With r²SCAN, we obtain for La2Ir2In3 [C2/m] a number of electrons in occupied 5d states per La atom of 2.1, a DOS-weighted average of E − E$_{F}$ over occupied La 5d states of -2.56 eV, a number of electrons in occupied 4f states per La atom of 0.2, a DOS-weighted average of E − E$_{F}$ over occupied La 4f states of -1.76 eV, a number of electrons in occupied 5d states per Ir atom of 8.1 and a DOS-weighted average of E − E$_{F}$ over occupied Ir 5d states of -2.44 eV.
Calculations on K$_{2}$NaO$_{8}$ [P$\bar{1}$] with r²SCAN yield a 300 K effective density of valence-band states N$_{V}$ of 2.7e+20 cm^-3, a splitting between the top valence band and the next same-spin band of 0.08 eV and a ΔE to VB top of opposite spin of 0.60 eV.